DFT results

| Crystal | Symmetry | Case | Method | Strain along the (0001) plane normal [%] |
|---|---|---|---|---|
| In3V3N8 | P-6, #174 | -1.6% biaxial strain parallel to (0001) | PBE | 0.971 |
| HfZr3N4 | P-6m2 | -0.75% biaxial strain in the (0001) plane | PBEsol | 0.377 |
| ScBi2GaO6 | R-3, #148 | -1% biaxial strain parallel to (0001) | PBEsol | 0.545 |
| Hf3V2Se10 | P-3m1 | -3% biaxial strain in the (0001) plane | PBE+D3(BJ) | 1.808 |
| Hf4SSe7 | P3m1 | -1% biaxial strain in the (0001) plane | rev-vdW-DF2 | 0.421 |
| 1T-platinum diselenide | P-3m1, #164 | -1.5% biaxial strain parallel to (0001) | PBE+D3(BJ) | 2.184 |
| Mo2SeTe3 | P3m1, #156 | -1.2% biaxial strain parallel to (0001) | rev-vdW-DF2 | 0.609 |
| hexagonal close-packed aluminum | - | -2.4% biaxial strain parallel to (0001) | PBE | 2.543 |
| InFe3O6 | R3 | +3% biaxial strain in the (0001) plane | PBEsol | -2.990 |
| YScAlN3 | P3m1, #156 | +1.5% biaxial strain parallel to (0001) | PBEsol | -0.688 |
| MoVSe4 | P-6m2, #187 | -0.75% biaxial strain parallel to (0001) | rev-vdW-DF2 | 0.327 |
| MgCdGeSiO6 | R3, #146 | -3% biaxial strain parallel to (0001) | r²SCAN | 2.113 |
| Na2PdC2 | P-3m1 | -1% biaxial strain in the (0001) plane | PBEsol | 0.092 |
| alpha-quartz silica | - | +1.2% biaxial strain parallel to (0001) | PBE | -0.259 |
| KBBF (KBe2BO3F2) | R32 | -0.75% biaxial strain in the (0001) plane | PBE | 0.799 |
| PbCd5Se6 | P3m1, #156 | -1.2% biaxial strain parallel to (0001) | PBE | 1.037 |
| ScCo4Si | P-6m2, #187 | -2.4% biaxial strain parallel to (0001) | PBE | 2.085 |
| InAlO3 | P6_3/mmc, #194 | +1.5% biaxial strain parallel to (0001) | r²SCAN | -1.312 |
| wurtzite boron phosphide | P6_3mc, #186 | +0.5% biaxial strain parallel to (0001) | r²SCAN | -0.039 |
| TiSiO4 (titanium orthosilicate) | P6_3mc, #186 | -0.5% biaxial strain parallel to (0001) | PBEsol | 0.586 |
| TiMoTe4 | P-3m1, #164 | -2% biaxial strain parallel to (0001) | rev-vdW-DF2 | 1.917 |
| CuCrS2 (copper chromium disulfide) | R3m, #160 | +3% biaxial strain parallel to (0001) | r²SCAN | -1.790 |
| delta-WN | P-6m2 | -3% biaxial strain in the (0001) plane | PBEsol | 2.353 |
| FeIr | R-3m, #166 | -3% biaxial strain parallel to (0001) | PBEsol | 1.304 |
| Na5Cl4Br | R-3m | +2.4% biaxial strain in the (0001) plane | PBEsol | -2.153 |
| SnSi6C7 | R3m, #160 | +2% biaxial strain parallel to (0001) | r²SCAN | -0.401 |
| BiFe2AlO6 | R3, #146 | -1.6% biaxial strain parallel to (0001) | PBE | 1.728 |
| MgScGaO4 | R3m, #160 | -0.8% biaxial strain parallel to (0001) | PBEsol | 0.784 |
| KCaCO3F | P-6m2, #187 | -2% biaxial strain parallel to (0001) | r²SCAN | 0.979 |
| MgLu4Pd2Zn | R-3m, #166 | +1.2% biaxial strain parallel to (0001) | PBE | -0.974 |
| Pb4SeTe3 | R-3m, #166 | +1.2% biaxial strain parallel to (0001) | LDA | -1.339 |
| In2NAs | P3m1, #156 | +1.5% biaxial strain parallel to (0001) | PBE | -1.056 |